{"formula": "RuO4 on amorphous SiO2 carrying OSiMe3 and OH at 2.1 and 2.1 per nm², respectively", "case": "coverage 0.69 per nm², intact", "xc": "ωB97M-V//r2SCAN+rVV10", "remark": "not checked against measurements; distant slab atoms move, so it may depend on the cell's size; one small patch, and a learned potential made the glass; the surface is metastable, as it has a lower form; at best metastable, as a reacted form is lower in r2SCAN+rVV10", "adsorption energy E_ads (negative = exothermic) [eV]": -0.54}
{"formula": "NH3 on a-Si3N4 with 4.3 NH2 and 4.3 NH per nm²", "case": "coverage 0.86 per nm², intact", "xc": "rev-vdW-DF2//r2SCAN+rVV10", "remark": "not checked against measurements; one small patch, and a learned potential made the glass; the surface is metastable, as it has a lower form", "adsorption energy E_ads (negative = exothermic) [eV]": -0.54}
{"formula": "SiH3Cl adsorbed on the Co/Si termination of CoSi2(110)", "xc": "optB88-vdW//rev-vdW-DF2", "remark": "the same calculation in rev-vdW-DF2 missed its lab check; some starts fell apart, so it may be short-lived", "E_ads (negative if bound) [eV]": -0.49, "ΔEf (vs. SiH4(g), HCl(g), H2(g)) [eV]": -1.27}
{"formula": "InMe3 adsorbed on Si0.5Ge0.5(100)-(2×1), with one Cl on each dimer atom", "case": "coverage 0.82 per nm², intact", "xc": "HSE06-D3//r2SCAN+rVV10", "remark": "not checked against measurements; partly dissociated, with a bond stretched by over 18%; one random arrangement of the alloy; at best metastable, as a reacted form is lower in r2SCAN+rVV10; a bond of the surface opens", "adsorption energy E_ads (negative = exothermic) [eV]": -0.55}